First-principles data

Task: estimate the r2SCAN+U+rVV10 result for Rb2MnI6 (Fm-3m).
Answer: cell volume per atom 38.8 Å3/atom

Q: What does r²SCAN give for BaSr3Ca2Mo2O12 (R3m)?
A: The dE_g/dP is 10.0 meV/GPa, the theoretical band gap volume deformation potential is -1.14 eV and the bulk modulus is 114 GPa.

Task: estimate the r²SCAN result for Sr2AgAu6Al (C2/m).
Answer: nearest-neighbour Au–Al distance 2.54 Å, nearest-neighbour Ag–Au distance 2.77 Å and nearest-neighbour Sr–Au distance 3.24 Å

Task: estimate the r2SCAN shifted to the HSE06 gap result for LiNbO3-type ZnGeO3 (R3c).
Answer: optical absorption edge at 1 μm⁻¹ (direct transitions only) 4.32 eV, theoretical absorption onset relative to the band gap 0.64 eV, optical absorption edge at 10 μm⁻¹ (direct transitions only) 5.03 eV, direct contribution to the absorption coefficient at 589 nm 0.00 per μm and ideal PCE at 0.5 μm absorber thickness (direct transitions only) 0.1 %

Q: What does r2SCAN shifted to the HSE06 gap give for NaLi3Np2S6 (C2/m)?
A: The n at 589 nm along the indicatrix axis 16° from the crystallographic c axis is 2.48, the real part of the refractive index at 589 nm with the electric field 17° off the b axis is 2.66 and the refractive index n at 33° from [100] (λ = 589 nm) is 2.79.

Task: estimate the r²SCAN result for Sr2Mg6Sn3 (P-62m).
Answer: cell volume per atom 28.2 Å3/atom

Q: What does r²SCAN give for La2Pd2SbP (P-6m2) (remark: metallic, and in good metals electrons carry most of the heat)?
A: The K/μ is 2.70, the longitudinal sound velocity is 4.28 km/s, the sound velocity vT (shear mode) is 2.13 km/s, the average sound velocity is 2.39 km/s, the Debye temperature is 249 K and the κ_min is 0.58 W m-1 K-1.

Task: estimate the r²SCAN result for ScFePd4Ga2 (P4/mmm).
Answer: cell volume per atom 15.0 Å3/atom

Task: estimate the r²SCAN result for KNpB12 (Fm-3m).
Answer: cell volume per atom 10.3 Å3/atom

Q: What does r²SCAN give for Sc3MgZr2 (P4/mmm)?
A: The plasma energy is 3.08 eV, the √⟨v_F²⟩ is 2.77 ×10⁵ m/s, the product of electrical resistivity ρ and carrier mean free path λ is 15.8 ×10⁻¹⁶ Ω m², the minimum plasma frequency is 2.00 eV, the plasma frequency along the direction where it is highest is 3.50 eV and the ρλ along the most favorable axis is 12.6 ×10⁻¹⁶ Ω m².

Task: estimate the r2SCAN+U result for Sr2NpMoO6 (P21/c).
Answer: effective hole mass along a direction 12° from the a axis 3.1 m_0, hole effective mass along the b axis 4.0 m_0 and hole effective mass at 12° from the normal to the ab plane 4.1 m_0

Task: estimate the r²SCAN result for Sc7Hf2 (P-31m).
Answer: nearest-neighbour Sc–Hf distance 3.19 Å and distance between nearest scandium atoms 3.20 Å

Task: estimate the r²SCAN result for Sc5Au4In (P4/mmm).
Answer: ε1 at 633 nm -1.0 and absorptive part ε2 of the complex permittivity for 633 nm light 9.7

Q: What does r2SCAN+rVV10 give for Ag3ReCl7 (Cm)?
A: The density of states effective mass for electrons is 3.0 m_0, the effective density of states in the conduction band at room temperature is 1.3e+20 cm⁻³, the energy of the next same-spin conduction band above the lowest conduction band is 0.07 eV, the effective hole mass is 4.2 m_0, the m*_DOS,h is 6.0 m_0 and the effective density of states at the valence band edge at room temperature is 3.7e+20 cm⁻³.

Task: estimate the r²SCAN result for Sc6CoCu (I4/mmm).
Answer: B0 68 GPa

Q: What does r²SCAN give for Y2Co4Si3P (P4mm)?
A: The cell volume per atom is 14.3 Å3/atom.